First-principles data

orthorhombic InAlSbAs (Pmm2) was studied in GW (G0W0 from PBEsol), where its theoretical energy band gap equals 0.6 eV.
Within DFT (r2SCAN), rhombohedral InGaPAs (R3m) is found to have a theoretical energy band gap of 0.7 eV.